r2SCAN+rVV10 gives the MoC(10-10)/ZnGa2Te4(100) interface a shortest distance across of 2.00 Å and an interface dipole of -0.00185 eV.
HSE06+SOC gives the interface of In0.3125Al0.6875As0.6875Sb0.3125 with InP1−xSbx (x = 0.1875) on InAs(110) an electron barrier from the first layer into the second of -0.543 eV, a hole barrier from the first layer into the second of 0.0953 eV, a calculated first layer's gap of 1.07 eV and a calculated second layer's gap of 0.623 eV.